HfGaAuO3 (No. 148)
functional: r²SCAN
calculated density: 7.91 g/cc
decomposition energy (negative if stable): 284 meV/atom
cohesive energy: 5.75 eV atom⁻¹

La2FeNiSi2 (P4/nmm)
functional: r²SCAN
calculated density: 6.08 g/cc
decomposition energy (negative if stable): 59 meV/atom
cohesive energy: 5.02 eV atom⁻¹
D(EF): 0.81 per eV per atom

Sn6Ge (No. 2)
functional: r²SCAN
calculated density: 5.57 g/cc
decomposition energy (negative if stable): 17 meV/atom
cohesive energy: 3.33 eV atom⁻¹
D(EF): 0.01 per eV per atom

Cu9Mg8Fe3Sb4O27 (P321)
functional: r2SCAN+U
calculated density: 5.11 g/cc
decomposition energy (negative if stable): 25 meV/atom

Mg2LaAsS5 (No. 2)
functional: r2SCAN+rVV10
calculated density: 3.77 g/cc
decomposition energy (negative if stable): 54 meV/atom
cohesive energy: 4.40 eV atom⁻¹

La2SiN2S2 (No. 2)
functional: r2SCAN+rVV10
calculated density: 4.64 g/cc
decomposition energy (negative if stable): 184 meV/atom
cohesive energy: 6.02 eV atom⁻¹

MnMgO3 ilmenite
functional: r2SCAN+U
calculated density: 4.37 g/cc
decomposition energy (negative if stable): -5 meV/atom

TiPtYTe5 (No. 143)
functional: r2SCAN+rVV10
calculated density: 7.06 g/cc
decomposition energy (negative if stable): 107 meV/atom
cohesive energy: 4.36 eV atom⁻¹
D(EF): 0.35 per eV per atom